Mo(110), with half a layer of O in threefold hollows (2×1), O atom (bonded to H and C; donating an H bond to O) of intact adsorbed EtCOOH, coverage 0.89 per nm² by RPBE ΔSCF on r2SCAN+rVV10 geometries (remark: not checked against measurements) => core-level O 1s binding-energy shift (relative to O bonded to H and C in gaseous EtCOOH, after adding the adsorbate-free surface's work function) -1.67 eV
dissociation AlH(Me-amd)* → AlH* + Me-amd* on the Al/Co-terminated CoAl(110) surface, Me-amd: N,N'-dimethylacetamidinate by harmonic transition-state theory on rev-vdW-DF2 (remark: this method missed its lab check on barriers) => log10 of the forward rate constant in s⁻¹ (200 °C) -2.3, log10 of the forward rate constant in s⁻¹ (300 °C) -0.1, log10 of the forward rate constant in s⁻¹ (400 °C) 1.5, log10 of the backward rate constant in s⁻¹ (300 °C, per site at unit coverages) 8.5
H + TiF₄ → HF + TiF₃ (abstraction, gas phase) by PW6B95-D3(BJ)//ωB97X-D3(BJ) (remark: the same calculation in ωB97M-V missed its lab check on activation energies) => activation enthalpy at 298 K (from separated reactants, doublet path) 73.8 kJ/mol
otherwise Cl-terminated Si(001)-(2×1), reaction GeH2(g) → GeH2* (addition to dangling bonds; the Ge atom bridges the two sites) at the two atoms of one dimer (bare Ge and bare Ge), 2.36 nm² cell by ωB97M-V//r2SCAN+rVV10 (remark: not checked against measurements) => reaction energy (from the separated reactants to the product) -2.63 eV
α-cristobalite SiO₂(101) surface with 4.9 single silanol groups/nm², reaction O-InMe2* + O → O-InMe(CH2)* + OH (hydrogen abstraction by a radical; following O-H* + InMe3 → O-InMe2* + CH4; the grafted In is bonded to one O and one OH of the surface), 1.63 nm² cell by r2SCAN+rVV10 (remark: not checked against measurements) => activation barrier (from the adsorbed state) 0.13 eV, transition-state energy (relative to the separated reactants) -0.30 eV, reverse barrier (from the adsorbed products) 0.20 eV, overall barrier (largest rise from any state to a later one, desorption included) 0.33 eV
InGaZnO₄ with an amorphous structure, O atom (neighbours Zn at 2.02 Å (which has 3 O), Zn at 2.03 Å (4 O), In at 2.16 Å (6 O), In at 2.17 Å (6 O); 2.52 Å from the defect) at an O vacancy (charge 0; the missing O was bonded to 1 Ga and 2 Zn; nearest metals Ga at 1.5 Å, Zn at 1.5 Å, Zn at 2.2 Å, Ga at 3.2 Å and Ga at 3.6 Å), 1 eV broadening, energy scale calibrated to ZnO's measured peak by r2SCAN with half a core hole (remark: not checked against measurements; a learned potential made the glass) => peak cross-section of the O K-edge absorption (1st of 4 peaks) 1.09 Mb, peak cross-section of the O K-edge absorption (2nd of 4 peaks) 0.91 Mb, peak cross-section of the O K-edge absorption (3rd of 4 peaks) 0.91 Mb, peak cross-section of the O K-edge absorption (4th of 4 peaks) 0.54 Mb
Al₀.₇₅Sc₀.₂₅N (wurtzite), Hf content 6.25% of cation sites, compensating cation vacancies 2.08% of cation sites, (0001) film at -2% biaxial strain, one quasi-random Al32Sc12Hf3N48 cell, single domain by r2SCAN+rVV10 (remark: this method missed its lab check) => piezoelectric constant d33,f of a clamped film (along its normal) 9.12 pm/V
a-Si₃N₄ slab terminated by NH₂ (4.3 nm⁻²) and NH (4.3 nm⁻²), reaction [CHO2]* + MoCl5 → Cl* + [CHO2]MoCl4 at a full inhibitor layer of HCOOH (bound by HCOOH + NH2* → CHO2* + NH3; 4.3 per nm²), less one molecule per cell,, 1.16 nm² cell by r2SCAN+rVV10 (remark: not checked against measurements; an unconfirmed saddle; its edge-sharing tetrahedra may be unusually reactive; one patch of a glass that a learned potential made; the slab has a lower form) => transition-state energy (relative to the separated reactants) 0.51 eV, activation barrier (from the adsorbed state) 1.78 eV
[Pd(OH)₃(H₂O)₃]⁺(aq), octahedral, singlet by ωB97M-V/SMD//B3LYP-D4 with no outer waters => lowest Wiberg bond order from Pd to hydroxide 0.62, highest Wiberg bond order from Pd to hydroxide 0.63, Wiberg bond order from Pd to water 0.22
amorphous gallium-zinc oxide (5:1 Ga:Zn), Zn atom (neighbours O at 1.91, 2.00 and 2.08 Å; nearest metal Ga at 2.77 Å; 3.38 Å from the defect) at an O vacancy holding one H (charge 0; as H on metal; the missing O was bonded to 3 Ga; nearest metals Ga at 1.8 Å, Ga at 1.9 Å, Ga at 2.8 Å, Ga at 2.9 Å and Zn at 3.4 Å) by r2SCAN meta-GGA (remark: a learned potential made the glass; the structure isn't a minimum in HSE06; this form is never the stable one in HSE06) => net s spin on the atom (in its PAW sphere) 0.061 electrons, net p spin on the atom (in its PAW sphere) 0.051 electrons, net d spin on the atom (in its PAW sphere) 0.006 electrons
S⁻ + In channel in DEA to gaseous InS by PBE0-D3(BJ)//ωB97X-D3(BJ) (remark: not checked against measurements) => thermochemical threshold energy at 0 K 1.02 eV
cyclo[C(CCH₂)CHCHCHCH]* → cyclo[C(CCH₂)CCHCHCH]* + H* on CsCl-type RuSi(110) with mixed Ru/Si termination by harmonic transition-state theory on r2SCAN+rVV10//rev-vdW-DF2 (remark: the same calculation in rev-vdW-DF2 missed its lab check on barriers; the barrier may be too low, as DFT didn't follow the whole path) => log10 of the forward rate constant in s⁻¹ (200 °C) 3.9, log10 of the forward rate constant in s⁻¹ (300 °C) 5.7, log10 of the forward rate constant in s⁻¹ (400 °C) 6.9, log10 of the backward rate constant in s⁻¹ (300 °C, per site at unit coverages) 3.0, log10 of the reaction probability per collision from the gas (300 °C) 0.0